DFT results

At the transition-state theory on r2SCAN+rVV10 level, (cyclopentadienyl)tris(dimethylamido)zirconium adsorbed on a full inhibitor layer of butanethiol (bound by BuSH + OH* → C4H9S* + H2O; 3.3 per nm²), less one molecule per cell, on non-crystalline HfO2 with 6.7 surface OH groups per square nanometer (1.19 nm² cell) (remark: not checked against measurements; one patch of a glass that a learned potential made; with estimated vibrations) shows a Arrhenius activation energy of molecular desorption (250 °C) of 0.90 eV, a log10 of the prefactor of molecular desorption in s⁻¹ (250 °C) of 19.0, a log10 of the rate constant of molecular desorption in s⁻¹ (150 °C) of 8.3, a log10 of the rate constant of molecular desorption in s⁻¹ (250 °C) of 10.4 and a log10 of the rate constant of molecular desorption in s⁻¹ (350 °C) of 11.7.

According to optB88-vdW//r2SCAN+rVV10, the reaction [C4H9S]* + Ru(acac)2(CO)2 → [C4H9S]Ru(acac)2(CO)* + CO (Ru(acac)2(CO)2 = bis(acetylacetonato)dicarbonylruthenium) at a full inhibitor layer of butanethiol (bound by BuSH → C4H9S* + ½ H2; 5.6 per nm²) on TiN(100) (clean surface) (1.78 nm² cell) (remark: not checked against measurements; from a constrained structure, not a true saddle; the reference layer relaxed to a lower form) has a transition-state energy (relative to the separated reactants) of 6.08 eV and an activation barrier (from the adsorbed state) of 6.73 eV.

At the r2SCAN+rVV10 level, the reaction O-H* + Mo(NMe2)4 → O-Mo(NMe2)3* + HNMe2 (Mo(NMe2)4 = tetrakis(dimethylamido)molybdenum) at a full inhibitor layer of bis(dimethylamino)dimethylsilane (bound by SiMe2(NMe2)2 + H* → SiC4H12N* + C2H7N; 2.1 per nm²), less one molecule per cell, on amorphous SiO2 with 4.1 OH per nm² (1.45 nm² cell) (remark: one patch of a glass that a learned potential made; the reference layer relaxed to a lower form; the slab has a lower form) shows a reacting H-N distance at the transition state of 1.38 Å, a reacting Mo-O distance at the transition state of 2.75 Å, a reacting O-H distance at the transition state of 1.12 Å and a reacting Mo-N distance at the transition state of 2.06 Å.